single O atom adsorbed on W(211); PBEsol; closest W separation at the energetically most favourable adsorption site 1.92 Å; perpendicular height over the clean surface's highest atom, in the most favorable site 1.46 Å; Bader charge q in the most favorable site -1.05 e; unsigned Hirshfeld spin moment of the adatom in its ground-state adsorption site 0.00 Bohr magnetons